Formula & Space group & Case & Method & Remark & Result \\
\hline
fluorine-terminated m-ZrO2(-111) with a F surface density of 18.0 nm⁻² & - & ligand transfer F* + SiCl2(CH3)2 → Cl* + SiFCl(CH3)2, which hands Cl to a top Zr atom (originally bonded to 5 F and 3 O), 1.33 nm² surface cell & transition-state theory on rev-vdW-DF2//r²SCAN+rVV10 & r2SCAN+rVV10 missed its lab check on barriers; the products lie above the transition state; the starting site has a lower form; the surface is metastable, as it has a lower form & log10 of the rate per empty site in s⁻¹ for gas-phase reactant at 1 Torr crossing the barrier at 150 °C -8.3; log10 of the rate per empty site in s⁻¹ for gas-phase reactant at 1 Torr crossing the barrier at 250 °C -6.7; log10 of the rate per empty site in s⁻¹ for gas-phase reactant at 1 Torr crossing the barrier at 350 °C -5.6; log10 of the kinetic constant in s⁻¹ for the adsorbed molecule passing over the barrier at 150 °C -1.4; log10 of the kinetic constant in s⁻¹ for the adsorbed molecule passing over the barrier at 250 °C 1.0; log10 of the kinetic constant in s⁻¹ for the adsorbed molecule passing over the barrier at 350 °C 2.7 \\
substitutional B on the Se site in freestanding InSe monolayer & - & - & HSE06 hybrid DFT & - & equilibrium charge state at midgap 0.00 e; highest thermodynamically stable charge state 1 e; lower limit of the stable charge-state range -1 e \\
freestanding Hf0.5Zr0.5O2 membrane with (100) faces and 6 cation layers, derived from the polar oIII polymorph (Pca2_1) & - & bare slab strained biaxially to -1.5%, with c as the polar axis and Hf planes alternating with Zr planes & one-shot HSE06 on r²SCAN+rVV10 orbitals and geometries & this method missed its lab check; the k-mesh can miss a band edge & bulk-referenced ionization potential of the positively polarized surface 8.65 eV; E_vac − E_VBM(bulk) at the negative polar surface 8.84 eV \\
amorphous In-Ga-Zn oxide (In:Ga:Zn = 4:1:1) & - & O atom (bonded to 2 In and 2 Zn; 2.87 Å from the defect) at an O vacancy holding one H (charge -1; as H on metal; the missing O was bonded to 3 In and 1 Zn; nearest metals Ga at 1.7 Å, In at 1.7 Å, In at 2.5 Å, In at 2.9 Å and Zn at 3.2 Å) & HSE06 on r²SCAN geometries & such values missed their lab check; a learned potential made the glass; metals trap two of the electrons, and in HSE06 such forms are almost never as stable as charge +1 & oxygen-17 quadrupolar coupling C_Q 2.53 MHz \\
NiSi & No. 62 & Li_Ni, Δμi ≤ 0 and vacancy E_f ≥ 0 as the only bounds on the rich limits, no limits from other compounds & PBEsol on r²SCAN geometries & not checked against measurements & defect formation energy of dissolved Li, Ni-rich chemical potentials, bulk Li reference 1.76 eV; defect formation energy of dissolved Li, Si-rich chemical potentials, bulk Li reference 0.58 eV \\
o-HfO2 & No. 29 & Al_i, in the lowest-lying minimum on its diffusion path & r2SCAN meta-GGA & not checked against measurements & algebraically smallest eigenvalue of Pij, the elastic dipole tensor, in the +1 charge state with EF at the valence-band edge (positive if the crystal expands) 9.8 eV; intermediate principal value of the elastic dipole tensor (positive = expansive) for charge state +1, Fermi level at the VBM 12.8 eV; highest principal component of the elastic dipole tensor, P_max (charge state +1, Fermi level at the valence band maximum, positive for expansion of the host) 23.1 eV \\
non-crystalline In–Ga–Zn oxide with [In]:[Ga]:[Zn] = 1:1:2 & - & O atom (bonded to 1 In, 1 Ga and 2 Zn; to 1 In and 3 Zn without the defect; 3.96 Å from the defect) at an O vacancy (charge +2; the missing O was bonded to 2 Ga and 1 Zn; nearest metals Ga at 1.7 Å, Zn at 1.9 Å, Ga at 1.9 Å, Zn at 3.3 Å and In at 3.3 Å) & r2SCAN meta-GGA & such values missed their lab check; a learned potential made the glass; the structure isn't a minimum in HSE06; includes a lasting rearrangement of the glass & oxygen-17 quadrupolar coupling C_Q 1.84 MHz; EFG asymmetry parameter η 0.45 \\
a-InGaZnO4 (cooled at 270 K/ps) with interstitial H & - & averaged across samples & DD-PBE0 & a learned potential made the glass; not checked against measurements & energy below the CB edge at which the formation energies of the most stable +1 site and the most stable -1 site cross (hydride only for charge -1) -0.43 eV \\